GGA-PBEsol run on rhombohedral Al1 As1 Ga3 Sb3 [R3m, rhombohedral], point defect Sb_{As}⁰, 32-atom simulation cell, with respect to the elemental phases (remark: doubtful) finished: E_form = 0.4 eV
GGA-PBE run on trigonal C2 Ge2 Si3 Sn1 (112̄0) [P3m1, trigonal], thickness t = 5.5 Å finished: vacuum work function = 4.7 eV
PW91 run on rhombohedral Al2 N1 P1 [R3m, rhombohedral] finished: average volume per atom = 16 Å^3/atom
PBE+D3(BJ) run on trigonal Al1 Ga1 N2 [P3m1, trigonal] finished: calculated energy band gap = 3.0 eV
HSE06@PBE run on In2Sb4Se6Te3, sheet finished: calculated energy band gap = 0.6 eV
DFT-LDA run on tetragonal In1 N2 Y1 (110) [P4/mmm, tetragonal], thickness t = 7.2 Å (remark: doubtful: it includes the strain energy of another functional's geometry) finished: surface energy σ = 1.1 J/m^2
DFT-LDA run on trigonal Mo1 W2 (101̄0) [P3̄m1, trigonal], thickness t = 15.4 Å finished: calculated energy band gap = 0.0 eV
RPBE run on orthorhombic Al4 As5 Ga1 [Imm2, orthorhombic] finished: electron effective mass = 0.10 m₀